DFT results

crystal; symmetry; case; observed; functional; remark; result
wurtzite AlN; P63mc; (11-20) surface, 9.4 Å film; AlN (P63mc): ionisation energy 9.5 eV (air-exposed epitaxial film, unchanged after sputter and anneal, synchrotron ARUPS); HSE06@PBE; -; ionization potential (IP) 6.76 eV
C2Si; P3m1; (11-20) surface, 5.9 Å film; -; LDA; doubtful: it includes the strain energy of another functional's geometry; surface energy σ 1.85 J m⁻²
MgO; Fm-3m; (001) surface, 10.5 Å film; -; PBEsol; -; "mean nearest-neighbour distance 2.101 Å; distance between the top and bottom atomic planes of the slab 8.483 Å; closest atom–atom distance 2.090 Å"
zinc-blende AlAs; F-43m; (110) surface, 10.1 Å film; AlAs (zincblende, F-43m): electron affinity 3.5 eV (298 K); PBE+D3(BJ); -; conduction band minimum below the vacuum level 4.56 eV
Ga4PbSi; R3m, no. 160; arsenic atom occupying a lead lattice site, substituted fraction x = 1/4; -; PBEsol; -; ΔE_sub -0.39 eV
orthorhombic tridymite (SiO2); C222_1, no. 20; (110)-oriented surface, 4.4-Å-thick slab; SiO2 (amorphous, fused silica): mean surface energy 0.3 J/m² (approximate, solid-vapour); BKS (force field); -; surface energy σ 1.39 J m⁻²
Nb3W2C2N3; P3m1, no. 156; -; -; PBE; -; formation enthalpy -0.70 eV per atom
Sc2TiSiO7; Cm, no. 8; -; -; LDA; -; formation enthalpy -3.61 eV per atom
Zn2InAl3O8; P1, no. 1; -; -; BLYP+D3; -; "calculated largest energy gap near the Fermi level 2.352 eV; calculated energy gap between occupied and unoccupied states 2.352 eV"
ferroelectric LiNbO3; -; -; smallest direct gap 3.8 eV (single crystal, optical absorption); PBEsol; -; calculated smallest direct gap 3.535 eV
HfTaTe4; P-3m1, no. 164; -; -; r2SCAN+D3(BJ); -; "unit-cell parameter a 3.827 Å; lattice parameter c 13.59 Å"
W3TiSi2C6; P31m, no. 157; -; -; rSCAN; doubtful: it includes the strain energy of another functional's geometry; formation enthalpy 0.22 eV per atom
Ta2C; Pbcn, no. 60; (001)-oriented surface, 8.1-Å-thick slab; -; WC; -; DOS within ~0.2 eV of EF 0.734 states/eV per atom
TaNbVN3; P3m1, no. 156; -; -; SCAN; -; DOS within ~0.4 eV of EF 0.115 states/eV per atom
BeO; P4_2/mnm, no. 136; (001)-oriented surface, 12.1-Å-thick slab; -; PBE+D3; -; ionization potential (IP) 6.96 eV
Ti2NbVO8; C222, no. 21; -; -; WC; -; formation enthalpy -2.91 eV per atom